First-principles data

Within N12-SX, CaMg2Se3 in Immm, No. 71 is found to have a theoretical smallest valence-to-conduction band gap at the same k-point of 3.155 eV.
Within HSE06+D3(BJ), BrIrTe in P3m1, No. 156 (lattice parameters set to IrTeCl values) is found to have a theoretical smallest valence-to-conduction band gap at the same k-point of 2.071 eV.